{"formula": "BiTeSe", "sg": "C2/m, No. 12", "case": "gap: HSE06, wavelength: 589, thickness: 500", "xc": "an independent-particle absorption spectrum with spin-orbit coupling (r2SCAN, with HSE06's shift)", "calculated absorption onset relative to the band gap with spin–orbit coupling [eV]": 0.03, "refractive index n at 589 nm (with SOC)": 4.47, "Δn (589 nm, with SOC)": 0.572}
{"formula": "Bi6MoO9Cl6", "sg": "C2/m, No. 12", "case": "gap: HSE06, wavelength: 589, thickness: 500", "xc": "an independent-particle absorption spectrum with spin-orbit coupling (r2SCAN, with HSE06's shift)", "calculated absorption onset relative to the band gap with spin–orbit coupling [eV]": 0.49, "refractive index n at 589 nm (with SOC)": 2.47, "Δn (589 nm, with SOC)": 0.118}
{"formula": "HfW3Cl10", "sg": "C2/m, No. 12", "case": "gap: G0W0, wavelength: 589, thickness: 500", "xc": "an independent-particle absorption spectrum with spin-orbit coupling (r2SCAN, with G0W0's shift)", "calculated absorption onset relative to the band gap with spin–orbit coupling [eV]": 0.02, "refractive index n at 589 nm (with SOC)": 2.08, "Δn (589 nm, with SOC)": 0.014}